Simulation summary

1. SrPtTe [I4_1md], at the lattice parameters of BaPtTe: DFT (PBEsol) lowest Γ-point phonon frequency excluding acoustic modes (imaginary reported as negative) 26.45 1/cm
2. Pt7Ni [Fm-3m], (001)-plane biaxial strain: -1%: r2SCAN meta-GGA (remark: doubtful: the differences between the cells may be largely numerical noise or rounding; without LO-TO splitting) highest phonon wavenumber at q = 0 (without LO–TO splitting) 210 1/cm
3. AlZr [P-3m1]: PET-OMat-S (machine-learned potential) cell volume per atom 20.4 A^3/atom
4. Al3GaSe6 [Cm]: HSE06 hybrid DFT (remark: doubtful) CBM effective mass 0.41 m_0
5. MgCd3SeTe3 [P3m1], uniaxial strain ∥ [11-20]: +1.5%: PET-MAD-S 1.6 (machine-learned potential) strain energy Es 0.743 meV atom⁻¹, uniaxial stress (+ tensile, − compressive) 0.501 GPa
6. Ru3PdAl4 [Pmmm]: HSEsol calculated band gap 0.00 eV
7. MoZrTa2Si2 [Fmm2]: r2SCAN meta-GGA cell volume per atom 16.4 A^3/atom
8. Zn2SSe [P-4m2]: r2SCAN meta-GGA direction-averaged lattice contribution to the thermal conductivity at room temperature 17.05 W m-1 K-1, phonon thermal conductivity perpendicular to the c-axis at room temperature 17.62 W m-1 K-1, mean κ_lat of the monoisotopic crystal at room temperature 17.96 W m-1 K-1
9. ZrCuGe [P4/nmm]: DFT (PBEsol) (remark: without LO-TO splitting) highest phonon wavenumber at q = 0 (without LO–TO splitting) 256 1/cm
10. RbZnAs [P6_3/mmc]: GAM lowest Γ-point phonon frequency excluding acoustic modes (imaginary reported as negative) 35.21 1/cm
11. Al6P2AsSb3 [P3m1]: DFT (PBEsol) lowest Γ-point phonon frequency excluding acoustic modes (imaginary reported as negative) 35.45 1/cm
12. Ba3P2O2Se6 [P-3m1]: DFT (PBEsol) calculated Eg^dir 0.803 eV
13. TiS [P-6m2]: HISS+SOC (remark: without LO-TO splitting) highest phonon wavenumber at q = 0 (without LO–TO splitting) 405 1/cm
14. Ag4Au2In [Cm]: r2SCAN meta-GGA cell volume per atom 17.9 A^3/atom
15. PtCuNi2 [P4/mmm]: r2SCAN+rVV10 electronic density of states near the Fermi level (within about 0.4 eV) 1.016 states/eV per atom, electron spin polarization in an energy window around EF -52.02 %, largest single-site spin moment (m_max) 0.732 Bohr magnetons, energy relative to the composition-weighted average of PtNi3 and PtCu3 in their Pm-3m forms 45.02 meV atom⁻¹
16. Mg2HfTiN4 [P2/m], uniaxial strain ∥ [001]: +1.5%: HSE06 hybrid DFT calculated Eg^dir 1.652 eV, strain energy Es 3.122 meV atom⁻¹, uniaxial stress (+ tensile, − compressive) 6.644 GPa
17. Y4CuZn [P4/mmm]: MACE-MPA-0 (machine-learned potential) polycrystalline shear modulus in the Voigt-Reuss-Hill approximation 26.28 GPa, E_VRH 67.35 GPa, stiffness matrix element C11 86.76 GPa, stiffness matrix element C12 33.48 GPa, stiffness matrix element C13 38.80 GPa, stiffness matrix element C33 67.95 GPa
18. LiSb3O4Cl2 [Amm2], (100)-plane biaxial strain: +1%: HSE06 hybrid DFT calculated Eg^dir 3.461 eV, strain energy Es 1.296 meV atom⁻¹, mean in-plane stress σ∥ (positive = tensile) 1.219 GPa
19. M'-LuTaO4 [P2/c], +1.2% biaxial strain in the (100) plane: DFT (PBEsol) strain energy Es 2.689 meV atom⁻¹, mean in-plane stress σ∥ (positive = tensile) 2.927 GPa
20. In5N2PAs2 [Cm]: HSE06 hybrid DFT cell volume per atom 21.8 A^3/atom
21. tetragonal zircon BiVO4: TASK calculated Eg^dir 3.152 eV
22. YAgSeS [Cm]: DFT (PBEsol) cell volume per atom 23.5 A^3/atom
23. ScZrTi2P2 [I4mm]: r2SCAN+rVV10 cell volume per atom 16.4 A^3/atom
24. TiZn2 [P-3m1], on the lattice of ScZn2: DFT (PBEsol) electronic density of states near the Fermi level (within about 0.2 eV) 0.692 states/eV per atom, direction-averaged Drude plasma frequency 2.700 eV, ħω_p,ab 2.856 eV, ħω_p,c 2.357 eV, (ρλ)_avg over directions 18.74 10⁻¹⁶ Ω m², resistivity–mean free path product in the basal plane 16.92 10⁻¹⁶ Ω m²